First-principles data

crystal, symmetry, method, result
triclinic MoPu3Ba4O12, "P-1, No. 2", r²SCAN+U, atomic volume 16.2 Å³ per atom
Ba2SbTe5, I4mm, r²SCAN+rVV10, shear modulus μ 16.7 GPa; Young modulus 43.7 GPa; Poisson's ratio (μ) 0.31; ρ 5.71 g/cc; modulus of hydrostatic compression 35.9 GPa; universal anisotropy 0.84
monoclinic RhNb8Ta2, "C2/m, No. 12", r²SCAN, electronic density of states at the Fermi level N(EF) 0.96 per eV per atom
Ba2NiPuO6, Fm-3m, r²SCAN+U, "number of 5f electrons per plutonium atom in filled states 4.8; plutonium 5f band centre (filled states only, valence band top at zero) -2.27 eV; number of 2p electrons per oxygen atom in filled states 4.9; oxygen 2p band centre (filled states only, valence band top at zero) -2.71 eV"
trigonal Cr2CaK3Cl9, "P-3m1, No. 164", r²SCAN+U+rVV10, transport spin polarization Pt 100 %
rhombohedral Ni3VSb2P6O24, "R3, No. 146", HSE, largest unsigned sphere-projected magnetic moment among nickel sites 1.76 μ_B; largest unsigned sphere-projected magnetic moment among antimony sites 0.15 μ_B; largest unsigned sphere-projected magnetic moment among oxygen sites 0.11 μ_B
orthorhombic ordered Ba0.75Sr0.25Ag, "Pmm2, No. 25", r²SCAN, width of the photon-energy range with hyperbolic dispersion 0.00 eV; mean imaginary part of the interband dielectric function from 800 to 2500 nm 25
rhombohedral La8CSe4S3, "R-3m, No. 166", r²SCAN+rVV10, volume-normalised absorption cross-section of a small spherical particle in water over 400–700 nm 20 μm²/μm³; volume-normalised absorption cross-section of a small spherical particle in water over 700–1350 nm 22 μm²/μm³
tetragonal PtNi3La2As4, "P-4m2, No. 115", HSE, computed band gap Eg 0.00 eV
monoclinic AuAg2Ge, "C2/c, No. 15", r²SCAN, Bader partial charge averaged over Ag sites 0.10 e; Bader partial charge averaged over Au sites -0.47 e; Bader partial charge averaged over Ge sites 0.28 e
monoclinic Ga6CuMg2, "C2/m, No. 12", r²SCAN, modulus of the copper nuclear quadrupole coupling e²Qq/h 4.82 MHz; highest-frequency Cu NQR line 2.41 MHz
monoclinic Sn2MnNaCl8, "P2/m, No. 10", r²SCAN+U+rVV10, magnetic moment per atom 0.00 Bohr magnetons per atom
hexagonal PdSr2Si3, "P6/mmm, No. 191", r²SCAN, unscreened free-carrier plasma energy ħω_p 2.98 eV; lowest plasmon excitation energy 13.31 eV; opaque-surface solar absorptance α_sol 57 %; visible light transmittance of a 10 nm film 39 %; width of the photon-energy range with hyperbolic dispersion 0.00 eV; mean imaginary part of the interband dielectric function from 800 to 2500 nm 17
orthorhombic Hf3GeP2, "Immm, No. 71", r²SCAN, Hf–P nearest-neighbor distance 2.60 Å; Hf–Ge nearest-neighbor distance 2.64 Å
rhombohedral Pd2Co3CuSe8, "R3m, No. 160", r²SCAN, mean imaginary part of the interband dielectric function from 800 to 2500 nm 23
tetragonal MgY2Sr, "P4mm, No. 99", r²SCAN, maximum spin moment within an atomic sphere 0.41 μ_B
Ag6AuSn, P-6m2, r²SCAN, CIELAB lightness 90; CIELAB a* -1; color parameter b* 5; C*ab 5
V12PtSi3, Pmmm, r²SCAN, elastic constant C44 98.3 GPa; elastic constant C55 107 GPa; elastic constant C66 97.4 GPa
orthorhombic Al4RhY, "Cmcm, No. 63", r²SCAN, interband imaginary permittivity ε″ at 0.5 eV 41; interband imaginary permittivity ε″ at 0.75 eV 45; interband imaginary permittivity ε″ at 1 eV 40; interband imaginary permittivity ε″ at 1.25 eV 32; interband imaginary permittivity ε″ at 1.5 eV 27; interband imaginary permittivity ε″ at 2 eV 22
triclinic SrAgHF6, "P-1, No. 2", r²SCAN shifted to the HSE06 gap, n∞ 1.62; ion-clamped dielectric constant 2.64; refractive index at 589 nm 1.66; long-wavelength birefringence 0.311; birefringence at 589 nm 0.354; Abbe number 25
Tl3TaSe4, I-43m, HSE, "computed smallest direct band-gap energy Eg,dir 2.78 eV; computed band gap including spin-orbit coupling 2.35 eV; computed direct gap Eg,dir with spin-orbit coupling included 2.46 eV"
tetragonal Ag4La, "I4/mmm, No. 139", r²SCAN, electronic density of states at the Fermi level N(EF) 0.40 per eV per atom
orthorhombic Ga2CoTi8, "Immm, No. 71", r²SCAN, modulus of the gallium nuclear quadrupole coupling e²Qq/h 9.86 MHz; highest-frequency Ga NQR line 5.56 MHz
orthorhombic AlFeHf, "Imma, No. 74", r²SCAN, magnetic moment per atom 0.47 Bohr magnetons per atom